Q: What does HSE06 on r2SCAN geometries give for an In atom (bonded to 5 O; to 4 O without the defect; 3.89 Å from the defect) at an O vacancy (charge +2; the missing O was bonded to 2 In, 1 Ga and 1 Zn; nearest metals Ga at 1.6 Å, Zn at 2.1 Å, In at 2.6 Å, In at 2.8 Å and Zn at 3.4 Å) in amorphous In-Ga-Zn-O (In:Ga:Zn = 2:1:2) (remark: such values missed their lab check, which had only other elements; a learned potential made the glass)?
A: The C_Q(¹¹⁵In) is -383 MHz.

Task: estimate the PBEsol on HSE06 geometries result for Hf-site Sn paired with Hf-site Sc in monoclinic HfO2 (charge 0, spin 1/2, about C1 symmetry, nucleus: Hf with 7 O at 2.04 to 2.23 Å, 2.23 Å from the atom with the most spin) (remark: the isotropic part lacks core polarization).
Answer: A_iso(¹⁷⁷Hf) -10.9 MHz and ¹⁷⁷Hf anisotropic hyperfine parameter b (A∥ = a + 2b) -0.36 MHz

Q: What does PBEsol give for the band of the B-O stretch of OH bonded to B and Hf (mixed with the Si-O stretch of O bonded to B and Si; one mode per cell) at the reacting site after the step B-O-H* + HfCl4 → B-O-HfCl3* + HCl (earlier: BCl3 binds at O-H and loses Cl as HCl, then H2O replaces the grafted group's Cl with OH, releasing HCl (twice)) on α-cristobalite SiO2(101) surface with 4.9 single silanol groups per nm² (slab model with a cell area of 1.6 nm²) (remark: the product may have lower forms)?
A: The average length of the stretching bonds is 1.414 Å.

Task: estimate the RPBE ΔSCF on r2SCAN+rVV10 geometries result for a C atom (in C3H8N; bonded to 3 H and C) of the adsorbed product of the step Zr(NEtMe)4 → Zr(NEtMe)3* + NEtMe* on bare TiN(100) (coverage 0.86 per nm²) (remark: not checked against measurements; the product may have lower forms; the hole is probably overscreened in this small cell).
Answer: core-level C 1s binding-energy shift (relative to C bonded to 3 H and C in gaseous Zr(NEtMe)4, after adding the adsorbate-free surface's work function) -1.62 eV

Q: What does RPBE on r2SCAN geometries give for vacancy-assisted Nb migration in AlNi (#221) (substitutional on the Ni site, paired with V_Ni) (remark: the same calculation in r2SCAN missed its lab check; an upper bound)?
A: The Q at fixed vacancy concentration is 2.26 eV.

Q: What does G0W0@ωB97X-D3(BJ)//ωB97X-D3(BJ) give for gaseous Cu(nacnac)(NH3) (name: ammine(N,N'-dimethyl-2,4-pentanediiminato)copper) (remark: not checked against measurements)?
A: The vertical ionization energy from occupied level 7 (counted from the HOMO, degenerate levels as one) is 9.8 eV, the vertical ionization energy from occupied level 8 (counted from the HOMO, degenerate levels as one) is 10.4 eV, the vertical ionization energy from occupied level 9 (counted from the HOMO, degenerate levels as one) is 10.7 eV, the vertical ionization energy from occupied level 10 (counted from the HOMO, degenerate levels as one) is 12.0 eV, the vertical ionization energy from occupied level 11 (counted from the HOMO, degenerate levels as one) is 12.1 eV and the vertical ionization energy from occupied level 12 (counted from the HOMO, degenerate levels as one) is 13.2 eV.

Q: What does r²SCAN give for monoclinic (P21/c) ZrO2 with Al on 6.25% of the cation sites and Cl on 3.12% of the anion sites (stress-free, one quasi-random Zr30Al2O62Cl2 cell) (remark: not checked against measurements)?
A: The E − E_Pca2_1 is -43.0 meV per formula unit.

Q: What does RPBE//rev-vdW-DF2 give for Ru(PhEt)(chd) adsorbed on Ru(0001) precovered with 7.5 CO per nm² (1.59 nm² cell, PhEt: ethylbenzene, chd: 1,3-cyclohexadiene) (remark: the same calculation in rev-vdW-DF2 missed its lab check on clean surfaces)?
A: The adsorption energy ΔE_ads (exothermic negative) is 1.87 eV and the adsorption energy difference from the bare surface (positive if weaker) is 1.48 eV.